Simulation summary

Compound, Space group, Method, Remark, Mixing enthalpy with respect to Fm-3m PbS and Fm-3m PbSe [meV per atom]
ordered PbSe0.75S0.25, "Pm-3m, no. 221", DFT-LDA, doubtful: the cell and its end members may not have kept one structure, 8.785
ordered PbSe0.25S0.75, "Pm-3m, no. 221", GGA-PBE, doubtful: the cell and its end members may not have kept one structure, 9.868